CuC3NH4I [P-1] was studied in r2SCAN+rVV10, where its Bader partial charge averaged over N sites equals -1.30 e, its Bader partial charge averaged over H sites equals 0.06 e, its Bader partial charge averaged over Cu sites equals 0.48 e, its Bader partial charge averaged over C sites equals 0.34 e and its Bader partial charge averaged over I sites equals -0.45 e. Ti3IrS8 [R-3m] was studied in r2SCAN+rVV10, where its mean atoms-in-molecules (AIM) basin volume for Ti equals 8.6 Å3, its mean atoms-in-molecules (AIM) basin volume for Ir equals 15.2 Å3 and its mean atoms-in-molecules (AIM) basin volume for S equals 23.9 Å3. RbSnPO4 [P21/m] was studied in r2SCAN, where its electron effective mass along [100] equals 0.67 mₑ and its conduction-band effective mass along b equals 0.68 mₑ. Within r2SCAN, LaAuIn5 [P4/mmm] is found to have a bare conduction-electron plasma energy Ep of 5.20 eV, a minimum unscreened plasma energy over polarizations of 4.41 eV, a ħω of the lowest plasmon of 11.73 eV, a quasi-static Q_LSPR (−ε1/ε2) at 633 nm of 0.67, an opaque-surface solar absorptance α_sol of 30 % and a T_lum (film thickness 10 nm) of 20 %. Within r2SCAN+U, Ba2NiPtO6 [Fm-3m] is found to have a distance between the nearest platinum and oxygen atoms of 1.96 Å, a distance between the nearest nickel and oxygen atoms of 2.07 Å and a distance between the nearest barium and oxygen atoms of 2.85 Å. Within r2SCAN, Co6AuP4 [P-6m2] is found to have an unscreened plasma frequency of 2.27 eV, a vF,rms of 2.92 ×10⁵ m/s, a ρ0λ product of 33.1 ×10⁻¹⁶ Ω m², a lowest plasma frequency ωp of 2.18 eV, a Drude plasma energy (maximum over directions) of 2.43 eV and a best-axis ρλ of 25.6 ×10⁻¹⁶ Ω m². Hf3Zr3CoAs2 [P-62m] was studied in r2SCAN, where its Hf-5d N(EF) per eV per Hf atom equals 0.72, its Zr-4d N(EF) per eV per Zr atom equals 0.80, its Co-3d N(EF) per eV per Co atom equals 0.72, its As-4s N(EF) per eV per As atom equals 0.007 and its As-4p N(EF) per eV per As atom equals 0.052. Within r2SCAN, TiZn2Sn [P4/mmm] is found to have a ΔEf of -0.21 eV/atom. Within r2SCAN, Zr2PdPtCu2Al2 [P-4m2] is found to have a n(Zr 4d) per atom summed over filled states of 3.2, an EF-referenced center of mass of the occupied Zr 4d partial DOS of -2.72 eV, a n(Pd 4d) per atom summed over filled states of 9.2, an EF-referenced center of mass of the occupied Pd 4d partial DOS of -3.88 eV, a n(Pt 5d) per atom summed over filled states of 8.9 and an EF-referenced center of mass of the occupied Pt 5d partial DOS of -4.07 eV. Ac4B4Br5 [C2/m] was studied in r2SCAN+rVV10, where its n(Ac 6d) per atom summed over filled states equals 1.8, its EF-referenced center of mass of the occupied Ac 6d partial DOS equals -3.97 eV, its n(Ac 5f) per atom summed over filled states equals 0.4, its EF-referenced center of mass of the occupied Ac 5f partial DOS equals -4.45 eV, its n(B 2p) per atom summed over filled states equals 2.4 and its n(Br 4p) per atom summed over filled states equals 5.3. Within r2SCAN, Ca2Ir5Si4 [Fmmm] is found to have a distance between the nearest iridium and silicon atoms of 2.36 Å and a distance between the nearest calcium and silicon atoms of 3.22 Å. Within r2SCAN, Zr5Fe4Ru [P4/mmm] is found to have a ΔEf of -0.17 eV/atom. LaBr2Cl [P2_1/m] was studied in r2SCAN+rVV10, where its distance between the nearest lanthanum and chlorine atoms equals 2.94 Å and its distance between the nearest lanthanum and bromine atoms equals 3.10 Å. Nb5S8 [C2/m] was studied in HSE06, where its size of the largest magnetic moment inside any niobium atomic sphere equals 0.89 μB. Be2GeSiAs4 [I-4] was studied in r2SCAN, where its in-plane (ab) electron effective mass equals 0.31 mₑ and its electron effective mass along c equals 0.44 mₑ. Within r2SCAN+U+rVV10, Mn3FeCl8 [C2/m] is found to have a V/N of 22.6 Å3/atom. Within r2SCAN, SrMgIn2 [Cmcm] is found to have an interband contribution to ε2 at 3 eV of 13 and an interband contribution to ε2 at 5 eV of 3.1. Within r2SCAN+rVV10, Y3InO [P1] is found to have a V/N of 25.1 Å3/atom. Within r2SCAN, La3Al2Si3 [Cmcm] is found to have an unscreened plasma frequency of 2.13 eV, a vF,rms of 3.14 ×10⁵ m/s, a ρ0λ product of 37.8 ×10⁻¹⁶ Ω m², a lowest plasma frequency ωp of 1.87 eV, a Drude plasma energy (maximum over directions) of 2.38 eV and a best-axis ρλ of 30.5 ×10⁻¹⁶ Ω m². Within r2SCAN+rVV10, Y6Te5S [C2/m] is found to have an EF-referenced center of mass of the occupied S 3p partial DOS of -5.63 eV. Within r2SCAN, Sr4RhPt [C2/c] is found to have a N(EF) with SOC of 0.44 per eV per atom. Within r2SCAN, AgCu3S2 [Ibam] is found to have a mean atoms-in-molecules (AIM) basin volume for Ag of 19.2 Å3, a mean atoms-in-molecules (AIM) basin volume for Cu of 17.2 Å3 and a mean atoms-in-molecules (AIM) basin volume for S of 21.5 Å3. La6Ru2Ir [C2/m] was studied in r2SCAN, where its total magnetic moment per atom equals 0.05 Bohr magnetons per atom. Y3ScAu4 [P4/mmm] was studied in r2SCAN, where its distance between the nearest scandium and gold atoms equals 2.94 Å and its distance between the nearest yttrium and gold atoms equals 3.08 Å. Within r2SCAN, TiTaMn2Rh2Al2 [P-4m2] is found to have a Ti atomic magnetic moment μ(Ti) of -0.06 μB. Within r2SCAN, Sr2MgPt4Al3 [P-4m2] is found to have a σ_abs/V for a small spherical nanoparticle in water at λ = 400–700 nm of 31 μm²/μm³ and a σ_abs/V for a small spherical nanoparticle in water at λ = 700–1350 nm of 5.2 μm²/μm³. PdAs4 [P2_1/c] was studied in HSE06, where its calculated E_gap equals 0.00 eV. Within r2SCAN+rVV10, CaBrCl [P21/m] is found to have an abs(CQ) for Br of 20.3 MHz, a frequency of the uppermost Br NQR line of 10.5 MHz, an EFG tensor eigenvalue Vzz for Cl of -1.73 ×10²¹ V/m², a chlorine electric field gradient (EFG) asymmetry parameter of 0.29, an abs(CQ) for Cl of 3.41 MHz and a frequency of the uppermost Cl NQR line of 1.73 MHz. The Mössbauer hyperfine parameters of 193Ir in La2Ir4CuP3 [P-4m2] was studied in r2SCAN, where its average isomer shift relative to Ir metal equals -0.12 mm/s. LaY2As3 [P-3m1] was studied in r2SCAN+rVV10, where its unscreened plasma frequency equals 1.35 eV, its vF,rms equals 5.06 ×10⁵ m/s and its ρ0λ product equals 140 ×10⁻¹⁶ Ω m². Pd2AuSi4 [R-3m] was studied in r2SCAN, where its interband contribution to ε2 at 3 eV equals 15 and its interband contribution to ε2 at 5 eV equals 6.7. Within r2SCAN, NbPdPtAl [P4mm] is found to have a Bader partial charge averaged over Nb sites of 1.01 e, a Bader partial charge averaged over Pd sites of -1.40 e, a Bader partial charge averaged over Pt sites of -1.68 e and a Bader partial charge averaged over Al sites of 2.08 e.